{"formula": "amorphous In-Ga-Zn oxide (In:Ga:Zn = 4:1:1)", "case": "O atom (bonded to 3 In at 2.03 to 2.13 Å), defect-free, quenched sample 1", "xc": "r²SCAN with semicore states", "remark": "such values missed their lab check; a learned potential made the glass", "¹⁷O quadrupole coupling constant (C_Q) [MHz]": 4.46}
{"formula": "amorphous Ga-Zn oxide (Ga:Zn = 5:1)", "case": "O atom (bonded to 3 Ga; 3.42 Å from the defect) (the higher in coupling of 2 such) at an O vacancy holding one H (charge +1; as H on metal; the missing O was bonded to 2 Ga and 1 Zn; nearest metals Ga at 1.9 Å, Ga at 2.0 Å, Ga at 3.2 Å, Ga at 3.3 Å and Zn at 3.5 Å)", "xc": "LAK on r²SCAN geometries", "remark": "such values missed their lab check; a learned potential made the glass", "¹⁷O quadrupole coupling constant (C_Q) [MHz]": 5.95}
{"formula": "amorphous InGaZnO4 of low density (5.24 g/cm³)", "case": "O atom (bonded to 3 Ga; to 3 Ga and 1 Zn without the defect; 3.61 Å from the defect) at an O vacancy (charge +2; the missing O was bonded to 2 In and 2 Zn; nearest metals In at 2.4 Å, Zn at 2.4 Å, Zn at 2.5 Å, In at 2.7 Å and Ga at 3.4 Å)", "xc": "r²SCAN", "remark": "such values missed their lab check; a learned potential made the glass", "¹⁷O quadrupole coupling constant (C_Q) [MHz]": -3.56, "asymmetry parameter η of the electric field gradient tensor": 0.69}
{"formula": "amorphous 2:1:1 indium-gallium-zinc oxide", "case": "O atom (bonded to 2 In and 1 Ga; 3.58 Å from the defect) at an O vacancy (charge +2; the missing O was bonded to 1 In, 1 Ga and 2 Zn; nearest metals Zn at 1.9 Å, Ga at 2.0 Å, In at 2.0 Å, Zn at 2.7 Å and Zn at 3.7 Å)", "xc": "r²SCAN", "remark": "such values missed their lab check; a learned potential made the glass; includes a lasting rearrangement of the glass", "¹⁷O quadrupole coupling constant (C_Q) [MHz]": 3.21, "asymmetry parameter η of the electric field gradient tensor": 0.52}
{"formula": "amorphous 2:2:1 indium-gallium-zinc oxide", "case": "O atom (bonded to 3 In and 1 Ga; to 2 In and 1 Ga without the defect; 3.74 Å from the defect) at interstitial H (charge -1; as a hydroxyl; nearest metals In at 2.6 Å, In at 2.6 Å, In at 2.8 Å, Zn at 3.1 Å and In at 3.2 Å)", "xc": "LAK on r²SCAN geometries", "remark": "such values missed their lab check; a learned potential made the glass; metals trap two of the electrons, and in HSE06 such forms are almost never as stable as charge +1; includes a lasting rearrangement of the glass", "¹⁷O quadrupole coupling constant (C_Q) [MHz]": -4.36}
{"formula": "amorphous Ga2O3 (a-Ga2O3)", "case": "O atom (bonded to 3 Ga; 2.68 Å from the defect) (the higher in coupling of 2 such) at an O vacancy holding one H (charge -1; as H on metal; the missing O was bonded to 3 Ga; nearest metals Ga at 1.1 Å, Ga at 1.6 Å, Ga at 2.5 Å, Ga at 3.1 Å and Ga at 3.4 Å)", "xc": "LAK on r²SCAN geometries", "remark": "such values missed their lab check; a learned potential made the glass; metals trap two of the electrons, and in HSE06 such forms are almost never as stable as charge +1", "¹⁷O quadrupole coupling constant (C_Q) [MHz]": 5.15}
{"formula": "amorphous In-Zn mixed oxide with a molar In-to-Zn ratio of 1:3", "case": "O atom (bonded to 1 In and 4 Zn; to 1 In and 3 Zn without the defect; 3.47 Å from the defect) at an O vacancy (charge 0; the missing O was bonded to 2 In and 2 Zn; nearest metals In at 1.4 Å, Zn at 2.1 Å, In at 2.7 Å, Zn at 3.2 Å and Zn at 3.3 Å)", "xc": "r²SCAN", "remark": "such values missed their lab check; a learned potential made the glass; includes a lasting rearrangement of the glass", "¹⁷O quadrupole coupling constant (C_Q) [MHz]": 2.92, "asymmetry parameter η of the electric field gradient tensor": 0.73}
{"formula": "amorphous 10:1:1 indium-gallium-zinc oxide", "case": "O atom (neighbours In at 2.06 Å (which has 4 O), In at 2.20 Å (6 O), In at 2.20 Å (6 O), In at 2.42 Å (5 O); 2.83 Å from the defect) at an O vacancy (charge 0; the missing O was bonded to 2 In and 1 Ga; nearest metals Ga at 1.8 Å, In at 2.1 Å, In at 2.6 Å, In at 3.1 Å and In at 3.2 Å)", "xc": "HSE06 on r²SCAN geometries", "remark": "such values missed their lab check; a learned potential made the glass; it may ionize in a larger cell", "¹⁷O quadrupole coupling constant (C_Q) [MHz]": -2.66, "asymmetry parameter η of the electric field gradient tensor": 0.29}
{"formula": "amorphous Ga-Zn oxide (Ga:Zn = 1:5)", "case": "O atom (bonded to 4 Zn; 2.31 Å from the defect) at interstitial H (charge +1; as a hydroxyl; nearest metals Zn at 2.3 Å, Zn at 2.4 Å, Zn at 2.5 Å, Zn at 2.7 Å and Zn at 2.7 Å)", "xc": "HSE06 on r²SCAN geometries", "remark": "such values missed their lab check; a learned potential made the glass; includes a lasting rearrangement of the glass", "¹⁷O quadrupole coupling constant (C_Q) [MHz]": -2.03}
{"formula": "amorphous 3:2:1 indium-gallium-zinc oxide", "case": "O atom (neighbours In at 2.13 Å (which has 5 O), Zn at 2.15 Å (4 O), In at 2.17 Å (5 O), In at 2.18 Å (5 O); 2.94 Å from the defect) at an O vacancy holding one H (charge -1; as H on metal; the missing O was bonded to 3 In and 1 Ga; nearest metals Ga at 2.0 Å, In at 2.3 Å, In at 2.3 Å, In at 2.8 Å and Zn at 3.5 Å)", "xc": "HSE06 on r²SCAN geometries", "remark": "such values missed their lab check; a learned potential made the glass; it may ionize in a larger cell; metals trap two of the electrons, and in HSE06 such forms are almost never as stable as charge +1; includes a lasting rearrangement of the glass", "¹⁷O quadrupole coupling constant (C_Q) [MHz]": 3.46, "asymmetry parameter η of the electric field gradient tensor": 0.18}
{"formula": "amorphous In-Zn oxide (In:Zn = 2:1)", "case": "O atom (bonded to 3 In and 1 Zn; 2.93 Å from the defect) at an O vacancy (charge 0; the missing O was bonded to 3 In; nearest metals In at 1.4 Å, In at 2.1 Å, In at 2.4 Å, In at 3.3 Å and In at 3.3 Å)", "xc": "r²SCAN", "remark": "such values missed their lab check; a learned potential made the glass", "¹⁷O quadrupole coupling constant (C_Q) [MHz]": -2.49, "asymmetry parameter η of the electric field gradient tensor": 0.73}
{"formula": "amorphous In-Ga mixed oxide with a molar In-to-Ga ratio of 3:1", "case": "O atom (bonded to 1 In and 2 Ga; 3.20 Å from the defect) at an O vacancy (charge 0; the missing O was bonded to 3 In and 1 Ga; nearest metals In at 1.9 Å, In at 2.2 Å, In at 2.5 Å, Ga at 3.1 Å and Ga at 3.5 Å)", "xc": "HSE06 on r²SCAN geometries", "remark": "such values missed their lab check; a learned potential made the glass; it may ionize in a larger cell; includes a lasting rearrangement of the glass", "¹⁷O quadrupole coupling constant (C_Q) [MHz]": 5.94}
{"formula": "amorphous In-Ga-Zn oxide (In:Ga:Zn = 1:2:1)", "case": "O atom (of a hydroxyl; neighbours Zn at 2.03 Å (which has 4 O), Zn at 2.05 Å (4 O), Zn at 2.17 Å (3 O); H at 0.966 Å; 0.97 Å from the defect) at an O vacancy holding two H (charge +2; as one H on metal and a hydroxyl; the missing O was bonded to 1 In, 2 Ga and 1 Zn; nearest metals Zn at 1.8 Å, In at 2.0 Å, Ga at 2.4 Å, Ga at 2.8 Å and Ga at 3.2 Å)", "xc": "HSE06 on r²SCAN geometries", "remark": "such values missed their lab check; a learned potential made the glass; includes a lasting rearrangement of the glass", "¹⁷O quadrupole coupling constant (C_Q) [MHz]": -6.76, "asymmetry parameter η of the electric field gradient tensor": 0.27}
{"formula": "amorphous 1:1:4 indium-gallium-zinc oxide", "case": "O atom (bonded to 1 In and 3 Zn; to 1 In and 2 Zn without the defect; 3.30 Å from the defect) at interstitial H (charge +1; as a hydroxyl; nearest metals Zn at 2.3 Å, Ga at 2.4 Å, Ga at 2.7 Å, Zn at 2.8 Å and Zn at 3.2 Å)", "xc": "LAK on r²SCAN geometries", "remark": "such values missed their lab check; a learned potential made the glass; includes a lasting rearrangement of the glass", "¹⁷O quadrupole coupling constant (C_Q) [MHz]": 1.51}
{"formula": "amorphous In2O3 (a-In2O3)", "case": "O atom (neighbours In at 2.07 Å (which has 5 O), In at 2.17 Å (6 O), In at 2.24 Å (6 O); 2.66 Å from the defect) at an O vacancy (charge +2; the missing O was bonded to 4 In; nearest metals In at 2.1 Å, In at 2.2 Å, In at 2.3 Å, In at 2.7 Å and In at 3.5 Å)", "xc": "r²SCAN", "remark": "such values missed their lab check; a learned potential made the glass; the structure isn't a minimum in HSE06; includes a lasting rearrangement of the glass", "¹⁷O quadrupole coupling constant (C_Q) [MHz]": 4.35, "asymmetry parameter η of the electric field gradient tensor": 0.71}
{"formula": "amorphous In-Ga-Zn oxide (In:Ga:Zn = 5:1:3)", "case": "O atom (bonded to 2 In and 1 Ga at 1.83 to 2.15 Å), defect-free, quenched sample 3", "xc": "r²SCAN", "remark": "such values missed their lab check; a learned potential made the glass", "¹⁷O quadrupole coupling constant (C_Q) [MHz]": 4.15, "asymmetry parameter η of the electric field gradient tensor": 0.26}
{"formula": "amorphous 3:1:2 indium-gallium-zinc oxide", "case": "O atom (bonded to 3 In and 1 Zn; 2.95 Å from the defect) at an O vacancy (charge +2; the missing O was bonded to 2 In and 2 Zn; nearest metals Zn at 1.9 Å, In at 2.2 Å, In at 2.3 Å, Zn at 2.5 Å and In at 3.6 Å)", "xc": "HSE06 on r²SCAN geometries", "remark": "such values missed their lab check; a learned potential made the glass", "¹⁷O quadrupole coupling constant (C_Q) [MHz]": 3.45}
{"formula": "amorphous 1:3:2 indium-gallium-zinc oxide", "case": "O atom (bonded to 2 Ga and 1 Zn; 3.85 Å from the defect) at interstitial H (charge +1; as a hydroxyl; nearest metals Zn at 2.4 Å, Ga at 2.4 Å, In at 2.7 Å, Zn at 3.1 Å and In at 3.1 Å)", "xc": "LAK on r²SCAN geometries", "remark": "such values missed their lab check; a learned potential made the glass", "¹⁷O quadrupole coupling constant (C_Q) [MHz]": 5.02}
{"formula": "amorphous In-Ga-Zn oxide (In:Ga:Zn = 1:1:2)", "case": "O atom (neighbours Zn at 1.94 Å (which has 3 O), Zn at 1.96 Å (4 O), Zn at 2.11 Å (4 O), Zn at 2.26 Å (4 O); 2.72 Å from the defect) at an O vacancy (charge 0; the missing O was bonded to 1 In, 1 Ga and 2 Zn; nearest metals Ga at 1.7 Å, Zn at 1.7 Å, In at 1.8 Å, Zn at 2.3 Å and In at 3.4 Å)", "xc": "LAK on r²SCAN geometries", "remark": "such values missed their lab check; a learned potential made the glass", "¹⁷O quadrupole coupling constant (C_Q) [MHz]": 1.85, "asymmetry parameter η of the electric field gradient tensor": 0.67}
{"formula": "amorphous In-Ga-Zn oxide (In:Ga:Zn = 2:3:1)", "case": "O atom (bonded to 2 In and 2 Ga at 1.97 to 2.22 Å), defect-free, quenched sample 2", "xc": "LAK on r²SCAN geometries", "remark": "such values missed their lab check; a learned potential made the glass; the sign means little, as η is near 1", "¹⁷O quadrupole coupling constant (C_Q) [MHz]": -2.17}
{"formula": "amorphous 4:2:3 indium-gallium-zinc oxide", "case": "O atom (bonded to 2 In and 2 Zn; 3.64 Å from the defect) at interstitial H (charge -1; as a hydroxyl; nearest metals Ga at 2.4 Å, Zn at 2.6 Å, Zn at 2.8 Å, In at 2.9 Å and Ga at 3.0 Å)", "xc": "HSE06 on r²SCAN geometries", "remark": "such values missed their lab check; a learned potential made the glass; metals trap two of the electrons, and in HSE06 such forms are almost never as stable as charge +1", "¹⁷O quadrupole coupling constant (C_Q) [MHz]": 2.92}
{"formula": "amorphous In-Ga oxide (In:Ga = 1:5)", "case": "O atom (of a hydroxyl; neighbours Ga at 1.88 Å (which has 5 O), Ga at 1.95 Å (6 O); H at 1.004 Å; 1.0 Å from the defect) at interstitial H (charge -1; as a hydroxyl; nearest metals Ga at 2.3 Å, Ga at 2.4 Å, In at 2.6 Å, Ga at 2.8 Å and Ga at 3.0 Å)", "xc": "LAK on r²SCAN geometries", "remark": "such values missed their lab check; a learned potential made the glass; metals trap two of the electrons, and in HSE06 such forms are almost never as stable as charge +1", "¹⁷O quadrupole coupling constant (C_Q) [MHz]": 5.36, "asymmetry parameter η of the electric field gradient tensor": 0.67}
{"formula": "amorphous 1:3:6 indium-gallium-zinc oxide", "case": "O atom (bonded to 1 Ga and 3 Zn at 1.88 to 2.25 Å), sample 2, generated by quenching, no defect introduced", "xc": "HSE06 on r²SCAN geometries", "remark": "such values missed their lab check; a learned potential made the glass; the sign means little, as η is near 1", "¹⁷O quadrupole coupling constant (C_Q) [MHz]": 3.01}
{"formula": "amorphous In-Ga-Zn oxide (In:Ga:Zn = 5:1:6)", "case": "O atom (bonded to 1 In and 3 Zn at 1.94 to 2.19 Å), defect-free, quenched sample 2", "xc": "LAK on r²SCAN geometries", "remark": "such values missed their lab check; a learned potential made the glass", "¹⁷O quadrupole coupling constant (C_Q) [MHz]": -1.42}
{"formula": "amorphous In-Ga-Zn oxide (In:Ga:Zn = 1:4:1)", "case": "O atom (bonded to 3 Ga; 2.35 Å from the defect) at interstitial H (charge -1; as a hydroxyl; nearest metals Ga at 2.4 Å, Ga at 2.5 Å, Ga at 2.9 Å, In at 3.1 Å and Ga at 3.3 Å)", "xc": "HSE06 on r²SCAN geometries", "remark": "such values missed their lab check; a learned potential made the glass; metals trap two of the electrons, and in HSE06 such forms are almost never as stable as charge +1", "¹⁷O quadrupole coupling constant (C_Q) [MHz]": 4.70}
{"formula": "amorphous In-Ga-Zn oxide (In:Ga:Zn = 2:1:2)", "case": "O atom (bonded to 2 In and 2 Ga; to 1 In and 2 Ga without the defect; 3.27 Å from the defect) at interstitial H (charge -1; as a hydroxyl; nearest metals Zn at 2.3 Å, Ga at 2.5 Å, Ga at 2.5 Å, Zn at 2.6 Å and Zn at 2.8 Å)", "xc": "r²SCAN", "remark": "such values missed their lab check; a learned potential made the glass; metals trap two of the electrons, and in HSE06 such forms are almost never as stable as charge +1", "¹⁷O quadrupole coupling constant (C_Q) [MHz]": 4.48, "asymmetry parameter η of the electric field gradient tensor": 0.87}